When hexafluoroacetylacetone (enol) adsorbed on Si(100)-(2×1), with one OH and one H on each dimer, and every OH on the same side of the row (coverage 0.85 per nm², reacted: 1 of its O on 1 Si, 1 of its C on 1 Si, inserted into a surface bond, and in the adsorbate 1 O-H bond opened and 1 O-H bond formed, and in the surface 1 Si-Si bond opened) is calculated with rev-vdW-DF2//r2SCAN+rVV10 (remark: not checked against measurements; other products may be lower), the reactive adsorption energy E_ads vs. gas-phase adsorbate (more negative = stronger binding) is -1.29 eV.